| Compound | Space group | Method | Result |
|---|---|---|---|
| tetragonal AgNaS4SnZn | I-4 | DFT-r2SCAN | vt (polycrystal) 1.913 km s⁻¹; Debye temperature ΘD from the average sound velocity 223.7 K |
| tetragonal Cs2I4Te | I4/mmm | TASK | calculated E_gap 2.39 eV |